First-principles data

With r2SCAN, we obtain for Ca2PtGa2 in C2/m a width of the photon-energy range with hyperbolic dispersion of 0.00 eV and an interband ε_2 averaged over 800–2500 nm of 33.